First-principles data

| compound | symmetry | system | theory | remark | result |
|---|---|---|---|---|---|
| amorphous InGaZnO4 (cooled at 3 K/ps) | - | O atom (bonded to 1 In, 1 Ga and 2 Zn at 1.84 to 2.36 Å), defect-free, quenched sample 4 | HSE06 on r²SCAN geometries | such values missed their lab check; a learned potential made the glass | quadrupole coupling C_Q of ¹⁷O -4.05 MHz |
| t-ZrO2 | - | S_O center | DFT (r2SCAN) | - | distance from the S atom to its nearest neighbour, O (charge +6) 1.55 Å; displacement of the S atom from the lattice site (charge +6) 1.96 Å; distance from the S atom to its nearest neighbour, O (charge +2) 1.67 Å; displacement of the S atom from the lattice site (charge +2) 0.12 Å |
| bare (001) surface of C54-TiSi2 | - | Mo atom (bonded to 2 O and 2 Cl, and to 2 Si and Ti of the surface) of intact adsorbed MoO2Cl2, at a coverage of 0.64/nm² | RPBE ΔSCF on r²SCAN+rVV10 geometries | its lab check passed, but had no case like this; the thin slab distorts; the surface is metastable, as it has a lower form; partly dissociated, with a bond stretched by over 18%; its calibration, in a metal, may not carry over; at best metastable, as a reacted form is lower; less sure for a transition metal in a compound | core-level Mo 3d5/2 binding energy (from the Fermi level, calibrated to one measured line) 228.32 eV |
| YAG (Y3Al5O12) | Ia-3d, No. 230 | As_i center | DFT (r2SCAN) | the guest may have taken a host atom's site; this charge state isn't settled | Bader charge of the As atom (defect charge -3) -1.98 e |
| perovskite SrTiO3 supercell of 8 formula units with 1 Ti replaced by Zn and 1 O removed | - | most stable configuration found, fully relaxed cell, P1 symmetry | r²SCAN+rVV10 | not checked against measurements; its symmetry isn't settled | largest displacement of O from its ideal site 0.24 Å |
| baddeleyite-type HfO2 | - | Pd_Hf center, N↑ − N↓ equivalent to 1 μB at q = -1 and 0 μB at q = -2, higher-lying local minimum at q = -1 | hybrid DFT (HSE06) | the carrier changes its orbital on the way; the host also self-traps holes; such barriers missed their lab check, and real ones can be far lower | Marcus capture barrier (hole capture at charge -2) 0.07 eV |
| reaction Zn(C2H5)(acac)* → Zn(acac)* + C2H5* on Ru(0001) | - | acac: acetylacetonate | RPBE//rev-vdW-DF2 | this method puts whole depositions too far uphill | reaction energy (each species adsorbed separately) 0.07 eV |
| pristine rutile TiO2(110) | - | etch step CCl4(g) → CCl2 (on 1 O) + 2 Cl (each on 1 Ti) (CCl4 breaking its C-Cl bond), surface area of 1.15 nm² per cell | r²SCAN+rVV10 | sensitive to the slab's thickness; the saddle may be that of another motion | Cl-C distance at the transition state (a bond that the reaction breaks) 3.65 Å; lower bound on the transition state's imaginary frequency 40 cm-1 |
| wurtzite GaN with 16.7% La on the cation sublattice | - | (0001) monodomain film, in-plane biaxial strain -1%, a single quasi-random Ga40La8N48 configuration | r²SCAN+rVV10 | this method missed its lab check | piezoelectric constant d33,f of a clamped film (along its normal) 2.61 pm/V |
| α-quartz SiO2 | - | (V_O + V_O) complex, charge +1, spin 1/2, about C1 symmetry, nucleus: O with 2 Si at 1.61 to 1.64 Å, 3.35 Å from the atom with the most spin | r²SCAN on HSE06 geometries | this charge is never the stable one; in a test radical the isotropic part was over 25% off the all-electron value | isotropic ¹⁷O hyperfine coupling a -26.0 MHz; axial ¹⁷O hyperfine coupling b (A∥ = a + 2b) -4.73 MHz |
| atomic F adsorbed on diamond(100)-(2×1), with one H on each dimer atom | - | coverage 0.99 per nm², reacted: HF (with H from the surface, unbound) | r²SCAN+rVV10 | - | shortest bond from adsorbate F to surface H 0.96 Å |
| cleavage of chain-like *C6 into *CCCC and *C2 on the Si-terminated (10-12) facet of NbSi2 | - | chain-C6: a chain of bare carbon atoms | harmonic transition-state theory on RPBE//rev-vdW-DF2 | - | log10 of the forward rate constant in s⁻¹ (200 °C) 4.8; log10 of the forward rate constant in s⁻¹ (300 °C) 6.4; log10 of the forward rate constant in s⁻¹ (400 °C) 7.5; log10 of the backward rate constant in s⁻¹ (300 °C, per site at unit coverages) 5.0 |
| amorphous Si3N4 surface with 4.3 NH2 nm⁻² and 4.3 NH nm⁻² | - | (2,4-dimethylpentadienyl)(ethylcyclopentadienyl)ruthenium adsorbed on a full inhibitor layer of acetylacetone (enol) (bound by Hacac + NH2* → C5H7O2* + NH3; 3.4 per nm²), less one molecule per cell,, A = 1.16 nm² per cell | HSE06-D3(BJ)//r²SCAN+rVV10 | not checked against measurements; crowded by its periodic images; one patch of a glass that a learned potential made; the slab has a lower form | molecular adsorption energy (negative if bound) -0.89 eV |
| Co at the coincidence interface of Ru(0001) with Ta-terminated WC-type TaN(0001) | - | one solute atom per 1.01 nm², matched at 16:13 surface cells, rotated by 13.9°, TaN strained by 2.2% and 2.2% | DFT (r2SCAN) | not checked against measurements; an idealized interface, with no sites tried inside the TaN; the host has moments that may be an artifact; the conductor would break within itself first | free-surface segregation energy from a substitutional site in bulk Ru (negative if bound) (solute on the TaN fracture surface) -0.69 eV |
| electron-impact fragmentation of ReOF5 gas into the cation ReF5⁺ and the atomic anion O⁻ | - | - | r²SCAN-D4//ωB97X-D3(BJ) | not checked against measurements | thermochemical threshold energy at 0 K 13.97 eV |
| CuAl2 | I4/mcm, No. 140 | N–N interstitial–interstitial complex, θ phase, 96-atom host supercell, pair separation 2.69 Å, 2 common host neighbors, each N coordinated by 4 Al | DFT (r2SCAN) | - | change in the relaxation volume on pairing 0.8 Å³; largest displacement of a host atom 0.19 Å; shortest N-Al distance 1.85 Å |
| Ca-doped tetragonal (P42/nmc) Hf0.5Zr0.5O2 with Ca on 6.25% of cation sites and compensating vacancies on 3.12% of O sites | - | on a (001) polar-phase template at +2% epitaxial strain, in its own energetically favored orientation, one Hf15Zr15Ca2O62 quasirandom configuration | r²SCAN+rVV10 | not checked against measurements; the tetragonal cell is distorted, and is tetragonal only on average | mean optical permittivity 4.73 |
| LuPdIn | P-62m | - | TASK | not checked against measurements | ballistic conductance per area (across the (0001) plane) 0.628 ×10¹⁵ S/m²; ballistic conductance per area (across the (10-10) plane) 0.331 ×10¹⁵ S/m²; ballistic conductance per area (across the (11-20) plane) 0.339 ×10¹⁵ S/m²; ballistic conductance per area (across the (10-11) plane) 0.610 ×10¹⁵ S/m²; ballistic conductance per area (mean over all planes) 0.481 ×10¹⁵ S/m² |
| bare W(100) | - | one impact of a neutral 8 eV He atom, incident along the normal, on a line that passes 1.21 Å from W at the top and 1.58 Å from W at the top, slab at 0 K, at the moment of the greatest force on the projectile | PBEsol on r²SCAN geometries | not checked against measurements; one trajectory, not a mean | potential energy (relative to the slab at rest and the projectile far away) 6.84 eV |
| polar orthorhombic (Pca21) Hf0.5Zr0.5O2 with Al on 12.5% of the cation sites and Nb on 12.5% of the cation sites | - | 0 GPa, Hf12Zr12Al4Nb4O64 quasirandom supercell, single configuration | HSE06 on r²SCAN+rVV10 geometries | not checked against measurements | calculated band gap (counting any defect levels) 4.59 eV |
| the reaction Al(CH3)3* → Al(CH3)2* + CH3* on Al/Rh-terminated RhAl(110) | - | - | harmonic transition-state theory on rev-vdW-DF2 | this method missed its lab check on barriers | log10 of the forward rate constant in s⁻¹ (200 °C) 13.0; log10 of the forward rate constant in s⁻¹ (300 °C) 13.1; log10 of the forward rate constant in s⁻¹ (400 °C) 13.1; log10 of the backward rate constant in s⁻¹ (300 °C, per site at unit coverages) 11.9; log10 of the reaction probability per collision from the gas (300 °C) 0.0 |
| Rh | Fm-3m, No. 225 | under uniaxial compression along [111], all other stress components relaxed | DFT (r2SCAN) | - | Young's modulus (at small strain) 481 GPa |
| reaction [Cu(H2O)4]⁺ + NO2⁻ ⇌ [Cu(NO2)(H2O)3] + H2O in water | - | ligand, in any protonation state: nitrite | ωB97M-V/SMD//B3LYP-D4 with no outer waters | this method missed its lab check; the method's mean absolute error on like measurements is 8.1 log units | log10 of the binding constant at 25 °C 4.0; standard Gibbs energy of reaction at 25 °C -22.8 kJ/mol |
| tetragonal BaTiO3 with Sr replacing Ba at the 180° domain wall on (100) | - | pseudomorphic to SrTiO3, q = 0, defect coordinates (0, 0, 0) referred to the non-polar parent structure, defect coverage of one per 65 Å² of wall | r²SCAN+rVV10 | not checked against measurements | binding energy to the wall (positive if they attract) 0.000 eV; size of its energy difference between the two domains 0.000 eV |